substitutional C on Si sites at the (101) twin boundary in C54 TiSi2, areal solute density 2.49 atoms/nm², lattice parameters ordered a < b < c; PBEsol + Landauer transport (remark: the same calculation in r2SCAN missed its lab check on pure metals' clean boundaries; may not be converged); solute-induced increase in specific grain boundary resistance 0.262 fΩ m²; RA product 1.23 fΩ m²; average reflection probability R 44.2 %; areal Landauer conductance 0.3587 ×10¹⁵ S/m²
Mo at the symmetric Σ9 (221)[1-10] tilt GB in Cu (fcc), Cu-site substitution, solute areal density 2.61 nm⁻²; r2SCAN + Landauer transport (remark: this method missed its lab check on pure metals' clean boundaries; what a magnetic solute adds depends strongly on the functional; the functionals differ on the solute's moment; may not be converged); solute-induced increase in specific grain boundary resistance 0.718 fΩ m²; RA product 0.968 fΩ m²; average reflection probability R 52.4 %; areal Landauer conductance 0.5420 ×10¹⁵ S/m²
Cl at the Σ5 (310)[001] symmetric tilt grain boundary in bcc Mo, Mo-site substitution, solute areal density 1.27 nm⁻²; LAK + Landauer transport (remark: the same calculation in r2SCAN missed its lab check on pure metals' clean boundaries; may not be converged); solute-induced increase in specific grain boundary resistance 0.205 fΩ m²; RA product 0.908 fΩ m²; average reflection probability R 51.8 %; areal Landauer conductance 0.5700 ×10¹⁵ S/m²
interstitial O at an asymmetric Σ75 (3 -4 0)/(2 -11 10) GB in fcc Ir, 52.2°, number 42 of 132 candidate sites, most stable first, ranked by a machine-learned force field, solute areal density 0.9 nm⁻²; LAK + Landauer transport (remark: the same calculation in r2SCAN missed its lab check on pure metals' clean boundaries); solute-induced increase in specific grain boundary resistance 0.051 fΩ m²; RA product 0.666 fΩ m²; mean electron reflection probability for incidence from the (3 -4 0) grain 57.4 %; mean electron reflection probability for incidence from the (2 -11 10) grain 56.7 %; areal Landauer conductance 0.8554 ×10¹⁵ S/m²
Mg at the Σ5 (210)[001] symmetric tilt grain boundary in fcc Rh, substituting for Rh, 3.1 solute atoms per nm²; r2SCAN + Landauer transport (remark: this method missed its lab check on pure metals' clean boundaries; may not be converged); solute-induced increase in specific grain boundary resistance 0.156 fΩ m²; RA product 0.465 fΩ m²; average reflection probability R 52.3 %; areal Landauer conductance 1.125 ×10¹⁵ S/m²
Sn on the Al site at the Σ3 (112)[1-10] symmetric tilt grain boundary of CsCl-type RuAl, solute coverage of 1.15 nm⁻²; r2SCAN + Landauer transport (remark: this method missed its lab check on pure metals' clean boundaries; may not be converged); solute-induced increase in specific grain boundary resistance -0.017 fΩ m²; RA product 0.638 fΩ m²; average reflection probability R 46.5 %; areal Landauer conductance 0.7288 ×10¹⁵ S/m²
Si substituting for Al at the Σ5 (310)[001] symmetric tilt grain boundary in L12 Al3Sc, solute coverage of 0.95 nm⁻²; PBEsol + Landauer transport (remark: the same calculation in r2SCAN missed its lab check on pure metals' clean boundaries; may not be converged); solute-induced increase in specific grain boundary resistance 0 fΩ m²; RA product 1.75 fΩ m²; average reflection probability R 50.5 %; areal Landauer conductance 0.2879 ×10¹⁵ S/m²
carbon incorporated interstitially at the asymmetric Σ75 (3 -4 0)/(2 -11 10) interface between CsCl-type NiAl grains misoriented by 52.2°, number 77 of 108 candidate sites, most stable first, ranked by a machine-learned force field, solute areal density 0.81 nm⁻²; LAK + Landauer transport (remark: the same calculation in r2SCAN missed its lab check on pure metals' clean boundaries; may depend on the cell's size; may not be converged); solute-induced increase in specific grain boundary resistance 0.147 fΩ m²; RA product 0.924 fΩ m²; mean electron reflection probability for incidence from the (3 -4 0) grain 48.5 %; mean electron reflection probability for incidence from the (2 -11 10) grain 49.1 %; areal Landauer conductance 0.5275 ×10¹⁵ S/m²
phosphorus substituted on the Al sublattice at the symmetric (112)[1-10] tilt grain boundary in θ-CuAl2, solute coverage of 1.21 nm⁻²; PBEsol + Landauer transport (remark: the same calculation in r2SCAN missed its lab check on pure metals' clean boundaries; may include another fault beside the boundary; a lower structure may exist; may not be converged); solute-induced increase in specific grain boundary resistance 0.098 fΩ m²; RA product 0.614 fΩ m²; average reflection probability R 38.7 %; areal Landauer conductance 0.6300 ×10¹⁵ S/m²
interstitial O at the asymmetric 53° grain boundary (12 -10 -2 3)/(-4 -6 10 13) in hcp Ru, site ranked 118 of 161 from the most stable by a learned potential, 0.77 solute atoms per nm²; PBEsol + Landauer transport (remark: the same calculation in r2SCAN missed its lab check on pure metals' clean boundaries); solute-induced increase in specific grain boundary resistance 0.057 fΩ m²; RA product 0.844 fΩ m²; mean electron reflection probability for incidence from the (12 -10 -2 3) grain 53.7 %; mean electron reflection probability for incidence from the (-4 -6 10 13) grain 60.6 %; areal Landauer conductance 0.6766 ×10¹⁵ S/m²
Cl substituting for Mo at the (112)[1-10] symmetric tilt grain boundary in C11b MoSi2, 1.22 solute atoms per nm²; PBEsol + Landauer transport (remark: the same calculation in r2SCAN missed its lab check on pure metals' clean boundaries; may not be converged; sensitive to the cell, as the crystal has few channels); solute-induced increase in specific grain boundary resistance 4.8 fΩ m²; RA product 18.5 fΩ m²; average reflection probability R 72.8 %; areal Landauer conductance 0.03928 ×10¹⁵ S/m²
asymmetric (2 -3 5)/(-1 0 -1) boundary between MnP-type NiSi grains misoriented by 104° with carbon in interstitial boundary sites, number 3 of 147 candidate sites, most stable first, ranked by a machine-learned force field, solute areal density 0.79 nm⁻²; LAK + Landauer transport (remark: the same calculation in r2SCAN missed its lab check on pure metals' clean boundaries; may depend on the cell's size; may not be converged); solute-induced increase in specific grain boundary resistance -0.121 fΩ m²; RA product 1.89 fΩ m²; mean electron reflection probability for incidence from the (2 -3 5) grain 51.2 %; mean electron reflection probability for incidence from the (-1 0 -1) grain 54.6 %; areal Landauer conductance 0.2802 ×10¹⁵ S/m²